## antiperovskite Cr3NAs, (1 0 0) surface plane, 7.9 Å film
r2SCAN+rVV10 results
remark: doubtful: the cells may be in different spin or electronic states, so their differences needn't come from the stated change
workfunction: 3.35 eV